Simulation summary

Interstitial I in HfN (space group Fm-3m) (ground-state site, kick-out geometry with I on the N site, I neighbors: 6 Hf and 12 N, matrix N shifted off-lattice) was studied in DFT (r2SCAN), where its minimum I-Hf distance equals 2.59 Å, its minimum I-N distance equals 3.11 Å and its I–vacancy distance (vacancy on the nearest ideal N site) equals 0.12 Å.